First-principles data

P substituting for Mo at the metastable form of the coincidence interface of tetragonal MoSi2(110) with O-terminated α-quartz SiO2(0001), one solute atom per 1.59 nm², matched at 9:7 surface cells, rotated by 19°, SiO2 strained by 4.4% and 4% by PBEsol (remark: the same calculation in r2SCAN missed its lab check; an idealized interface, with no sites tried inside the SiO2; the partner has distorted; the clean interface may be only metastable; the conductor would break within itself first; the fracture surfaces are metastable; the bare oxygen-rich face may have a lower form) → ΔW_sep per solute atom (Rice-Wang), solute on the MoSi2 fracture surface, negative for embrittlement -0.17 eV
F at the coincidence interface of Ru(0001) with two sheets of graphene, one solute atom per 0.82 nm², matched at 13:16 surface cells, rotated by 13.9°, graphene strained by -1% and -1% by r2SCAN+rVV10 (remark: the same calculation in r2SCAN missed its lab check; an idealized interface, with no sites tried inside the graphene) → Rice–Wang ΔW_sep per solute atom (solute on the graphene fracture surface, < 0 if embrittling) 0.81 eV, change in the work of separation per unit area with the solute on the graphene fracture surface 0.16 J/m2
Si at the fcc Cu Σ27(115)[1-10] symmetric tilt grain boundary, solute coverage of one atom per 1.00 nm² by RPBE (remark: only its sign in r2SCAN was checked against measurements) → Rice-Wang embrittlement energy per solute atom, signed negative for embrittlers and positive for cohesion enhancers, solute at its lowest-energy site on either fracture surface -0.12 eV
fcc Al Σ5 (001) twist grain boundary containing O, solute coverage of one atom per 0.80 nm² by r2SCAN (remark: only its sign was checked against measurements) → Rice-Wang embrittlement energy per solute atom, signed negative for embrittlers and positive for cohesion enhancers, solute at its lowest-energy site on either fracture surface 0.08 eV, change in work of separation per area, solute in the most favourable surface site on either side of the fracture 0.02 J/m2
Sn segregated to the coincidence interface between Cu(111) and W(110), areal solute density 1/1.11 nm⁻², commensurate 10:8 surface cells, θ = 5.3°, ε(W) = -0.3%, -2.3% by RPBE (remark: the same calculation in r2SCAN missed its lab check; an idealized interface, with no sites tried inside the W; the conductor would break within itself first) → change in ideal work of separation per segregant atom, Rice-Wang thermodynamic model, segregant on the W fracture surface (negative if embrittling) -1.21 eV
Ag at the Ir(111)/TiN(111) coincidence interface with Ti-terminated TiN, one solute atom per 1.02 nm², with TiN strained 0.8% and 0.8% to fit a 16:13 surface-cell match at 13.9° rotation by r2SCAN (remark: this method missed its lab check; an idealized interface, with no sites tried inside the TiN; the conductor would break within itself first) → change in ideal work of separation per segregant atom, Rice-Wang thermodynamic model, segregant on the Ir fracture surface (negative if embrittling) -1.03 eV, work of separation with solute minus that without, per area (solute on the Ir side of the fracture) -0.16 J/m2
Mo at the coherent interface of Ir(111) with Ru(0001), one solute atom per 0.77 nm², matched at 1:1 surface cells, rotated by 0°, Ru strained by 0.5% and 0.5% by RPBE (remark: the same calculation in r2SCAN missed its lab check; an idealized interface, with no sites tried inside the Ru; the conductor would break within itself first) → change in ideal work of separation per segregant atom, Rice-Wang thermodynamic model, segregant on the Ru fracture surface (negative if embrittling) 2.05 eV
Mg substituting for Co at the coincidence interface of Si-terminated CoSi2(111) with Ru(0001), one solute atom per 0.86 nm², matched at 7:13 surface cells, rotated by 5.2°, Ru strained by 2% and 2% by r2SCAN (remark: this method missed its lab check; an idealized interface, with no sites tried inside the Ru; the conductor would break within itself first) → ΔW_sep per solute atom (Rice-Wang), solute on the CoSi2 fracture surface, negative for embrittlement -0.36 eV, solute effect on work of separation, ΔW_sep per unit area, solute on the CoSi2 cleavage surface -0.07 J/m2